Simulation summary

A silicon-for-zirconium substitution neighboring a silicon-for-zirconium substitution (Si$_\text{Zr}$–Si$_\text{Zr}$) in baddeleyite (ZrO$_{2}$) (charge +1, spin 1/2, about C1 symmetry, nucleus: Zr with 7 O at 2.04 to 2.37 Å, 2.16 Å from the atom with the most spin) was studied in HSE06 (remark: the isotropic part is numerically unsure by about 3 MHz; the isotropic part lacks core polarization), where its ⁹¹Zr Fermi contact term A$_{iso}$ equals 8.94 MHz.